{"compound": "tetragonal CeNi2P2", "space_group": "I4/mmm, no. 139", "method": "TM", "D(E) averaged from about 0.2 eV below to about 0.2 eV above E_F [states/eV per atom]": 0.933}